Computed values

rock-salt lanthanum bismuthide / r2SCAN+rVV10 / G 31 GPa / E-modulus 78 GPa
rhombohedral Zn3In2O6 (space group #160) / r2SCAN / G 48 GPa / E-modulus 131 GPa
ferroelectric lithium tantalate (space group #161) / r2SCAN / G 92.9 GPa / E-modulus 226 GPa [experiment: shear modulus 92.02 GPa (trigonal, 298 K, Hill average of single-crystal elastic constants), Young's modulus 200 GPa (approximate value)]
rhombohedral CdSn3P8 (space group #148) / PBEsol / G 35 GPa / E-modulus 91 GPa
orthorhombic Sr3H3I2Br (space group #25) / r2SCAN+rVV10 / G 18.4 GPa / E-modulus 45.4 GPa
monoclinic KAsS2 (space group #9) / r2SCAN+rVV10 / G 5.6 GPa / E-modulus 14.4 GPa
trigonal CdNiF6 (space group #149) / r2SCAN+U / G 22 GPa / E-modulus 59 GPa
hexagonal KRhO2 (space group #194) / r2SCAN / G 72 GPa / E-modulus 183 GPa
tetragonal NaGaTe2 (space group #140) / r2SCAN+rVV10 / G 10.4 GPa / E-modulus 27.7 GPa
orthorhombic ScAlMoO6 (space group #60) / r2SCAN+U / G 82 GPa / E-modulus 216 GPa
tetragonal NaLi2NbS4 (space group #121) / r2SCAN / G 8.9 GPa / E-modulus 24.1 GPa
PbHfO4 (space group Pca21) / r2SCAN / G 66 GPa / E-modulus 173 GPa
tetragonal thorium tetraboride (space group #127) / r2SCAN / G 186.4 GPa / E-modulus 429 GPa [experiment: Young's modulus 148 GPa (ThB4 type)]
orthorhombic Na2Pb2O5 (space group #63) / r2SCAN / G 23 GPa / E-modulus 63 GPa
monoclinic Mg2TaN3 (space group #15) / r2SCAN / G 161 GPa / E-modulus 384 GPa
dolomite-type barium titanium borate (space group #148) / r2SCAN / G 47 GPa / E-modulus 124 GPa